First-principles data

| Crystal | Symmetry | Case | Method | Remark | Be 1s core-level shift relative to the perfect crystal [eV] | Initial-state contribution to the Be 1s core-level shift relative to the perfect crystal [eV] | Final-state term of the Be 1s CLS (referenced to the defect-free bulk) [eV] |
|---|---|---|---|---|---|---|---|
| wurtzite BeO | P63mc | vacancy of Be, charge -2, atom: Be with 4 O at 1.55 to 1.69 Å, 2.6 Å from the defect | r²SCAN ΔSCF | such values missed their lab check, which had only other elements | -1.59 | -1.59 | 0.00 |